First-principles data

PBEsol predicts that CdGeP2 (space group R3m) (on the lattice of CdSnP2) has a D(E) averaged from about 0.2 eV below to about 0.2 eV above EF of 0.267 states/eV per atom and an average vF of 3.448 10⁵ m/s.
PBEsol gives C1 V1 Zr2 (space group P63/mmc, #194) (keeping the Zr2AlC lattice) a net spin moment of 0.3 μB per atom.
PBE predicts that Na3ScAs2 (space group Cmmm) (at 2 GPa) has a D(E) averaged from about 0.2 eV below to about 0.2 eV above EF of 0.324 states/eV per atom.
rigid-ion Morse (force field) gives Ba2 O9 Sn3 Sr1 (space group Cmmm, #65) a lowest q = 0 optical phonon frequency ν_opt (minus sign if imaginary) of 87.28 cm⁻¹.
LDA gives TiTa2NbC4 (space group Cmmm) (+0.8% biaxial strain in the (001) plane) a longest Ti bond length in the first coordination shell of 2.190 Å and a (001) out-of-plane strain of -0.460 %.
PBE predicts that Au1 Cu3 Sn4 (space group P-3m1, #164) has a volume per atom of 20 Å3/atom.
LDA gives Cl3 Rb1 V1 (space group P63/mmc, #194) (ε_biax = +2.25% in the (0001) plane) a max. atomic spin moment ms of 2.053 μB, an energy difference ΔE with respect to the unstrained lattice of 4.370 meV per atom and a mean biaxial stress (tension positive) of 1.300 GPa. As measured, unstrained Cl3 Rb1 V1 (P63/mmc) has an ordered moment of 2.3 μB (for V, extrapolated to 0 K).
revPBE gives Cr1 N3 Nb1 V1 (space group P-62c, #190) (remark: doubtful: it includes the strain energy of another functional's geometry) a heat of formation of -1.0 eV atom⁻¹.
r2SCAN+rVV10 predicts that S4 Ta1 W1 (space group P-6m2, #187) has a heat of formation of -1.1 eV atom⁻¹.
r2SCAN predicts that Ge2Si (space group I-4m2) (-1% biaxial strain in the (110) plane) has a volume per atom of 21 Å3/atom.
PBE+D3(BJ) predicts that Hf1 Re1 S3 Se1 (space group P3m1, #156) (strained +1.5% in shear between [1-100] and [0001]) has a D(E) averaged from about 0.2 eV below to about 0.2 eV above EF of 0.475 states/eV per atom, an energy difference ΔE with respect to the unstrained lattice of 0.146 meV per atom and a shear stress τ of 0.160 GPa.
r2SCAN predicts that V5CN4 (space group R-3m) (at 6 GPa) has a lattice parameter a of 2.890 Å, a unit-cell parameter c of 35.40 Å, a mass per unit volume of 6.281 g/cm³, a mean NN distance of 2.029 Å, a minimum first-shell distance around N of 2.029 Å and a longest N bond length in the first coordination shell of 2.093 Å.
optB88-vdW predicts that LaYTe6 (space group Amm2) (+0.8% biaxial strain in the (001) plane) (remark: doubtful) has a D(E) averaged from about 0.2 eV below to about 0.2 eV above EF of 0.267 states/eV per atom.
PBE gives Al2 O6 Ti1 Y1 (space group I-42m, #121) a mass per unit volume of 4.854 g/cm³, a mean NN distance of 1.949 Å, a lattice parameter a of 5.160 Å and a unit-cell parameter c of 7.369 Å.
r2SCAN gives Ge1 Hf1 O8 Sn2 (space group Pmmm, #47) (ε_biax = -0.8% in the (100) plane) an energy difference ΔE with respect to the unstrained lattice of 1.887 meV per atom and a mean biaxial stress (tension positive) of -3.023 GPa.
PBE predicts that ordered Ga0.75Al0.25As (space group Pmm2, #25) has a mean NN distance of 2.490 Å, a lattice parameter a of 4.074 Å, a lattice parameter b of 8.147 Å, a unit-cell parameter c of 5.758 Å and an average nearest-neighbor distance at the 4-coordinate Ga site of 2.498 Å.
PET-MAD-S 1.6 (machine-learned potential) gives Mo1 Ta1 (space group Cmmm, #65) (strained +1.2% in shear between [100] and [010]) an energy difference ΔE with respect to the unstrained lattice of 0.342 meV per atom and a shear stress τ of 0.592 GPa.
PBE gives Zr6MnTe2 (space group P-62m) (-3% biaxial strain in the (10-10) plane) a D(E) averaged from about 0.2 eV below to about 0.2 eV above EF of 0.877 states/eV per atom, a degree of spin polarisation around EF of -16.21 %, a max. atomic spin moment ms of 0.963 μB, an energy difference ΔE with respect to the unstrained lattice of 22.00 meV per atom and a mean biaxial stress (tension positive) of -5.714 GPa.
PET-OMAD-S (machine-learned potential) gives ordered NbAs0.25P0.75 (space group C2, #5) (ε_biax = +1.5% in the (001) plane) an energy difference ΔE with respect to the unstrained lattice of 8.164 meV per atom and a mean biaxial stress (tension positive) of 5.275 GPa.
PBE predicts that fluorite-type CoSi2 (ε_biax = +3% in the (001) plane) has a D(E) averaged from about 0.2 eV below to about 0.2 eV above EF of 0.368 states/eV per atom, an average vF of 6.983 10⁵ m/s, an energy difference ΔE with respect to the unstrained lattice of 14.74 meV per atom and a mean biaxial stress (tension positive) of 6.232 GPa.
PBE+rVV10L predicts that Ag1 Au1 Cd2 Pb2 (space group F222, #22) has a calculated electronic band gap of 0.0 eV.
MACE-MPA-0 (machine-learned potential) predicts that B4 Co6 Li1 (space group P-6m2, #187) (remark: without LO-TO splitting) has a highest-frequency Γ mode without LO–TO splitting of 567 cm⁻¹.
LDA predicts that Bi1 Na1 Se2 (space group P4/mmm, #123) has a volume per atom of 25 Å3/atom.
PBE predicts that Mg1 O6 Sn2 Zn1 (space group R3, #146) (ε_biax = +1.2% in the (0001) plane) has a calculated electronic band gap of 1.9 eV.
PET-OMat-S (machine-learned potential) gives Ba2 S6 Ti1 Zr1 (space group P-3m1, #164) a stiffness matrix element C11 of 71.15 GPa, a stiffness matrix element C12 of 26.77 GPa, a stiffness matrix element C13 of 9.42 GPa, a stiffness matrix element C33 of 82.58 GPa and a stiffness matrix element C44 of -2.62 GPa.
MS2 predicts that RbFeF3 (space group Pm-3m) (remark: not the ground state) has a max. atomic spin moment ms of 3.542 μB. Experimentally, it has an ordered moment of 4.3 μB (perovskite, for Fe, neutron diffraction).
PBE+D3(BJ) gives HfSeTe (space group P3m1) a D(E) averaged from about 0.2 eV below to about 0.2 eV above EF of 0.218 states/eV per atom and an average vF of 4.199 10⁵ m/s.
PBEsol predicts that Bi2 Fe1 Mn1 O6 (space group R3, #146) (ε_biax = -3% in the (0001) plane) has a volume per atom of 11 Å3/atom.
PBE gives Al1 Ge2 La2 Ni7 (space group P2/m, #10) a volume per atom of 15 Å3/atom.
PBEsol predicts that W3SeO12 (space group Pmm2) has a heat of formation of -1.7 eV atom⁻¹.
PBEsol predicts that ordered Sn0.2Si0.8C (space group P3m1, #156) (uniaxially strained by +1% along [1-100]) has an avg. transverse strain εT of -0.156 %.
PET-OMat-S (machine-learned potential) gives Sn2PbSiGe4 (space group Pm) a heat of formation of 0.1 eV atom⁻¹.